[hybrid DFT (HSE06)] theta-alumina, N_O–F_O pair, charge -1, spin 1/2, on the O site with 3 Al at a mean 1.83 Å and the O site with 4 Al at a mean 1.93 Å, about C1 symmetry, nucleus: Al with 4 O at 1.78 to 1.85 Å, 2.6 Å from the atom with the most spin (remark: this charge is never the stable one; the isotropic part lacks core polarization): ²⁷Al isotropic hyperfine coupling constant = 244 MHz, ²⁷Al dipolar hyperfine coupling b (A_∥ = a_iso + 2b) = 17.2 MHz
[r2SCAN on HSE06 geometries] wurtzite aluminum nitride in #186, P_Al defect, charge -1, spin 1/2, about Cs symmetry, nucleus: Al with 4 N at 1.87 to 1.90 Å, 6.63 Å from the atom with the most spin, mean of 2 alike (remark: this charge is never the stable one; rough, as it's sensitive to the k-mesh; the isotropic part lacks core polarization): ²⁷Al isotropic hyperfine coupling constant = 7.33 MHz, ²⁷Al dipolar hyperfine coupling b (A_∥ = a_iso + 2b) = 0.25 MHz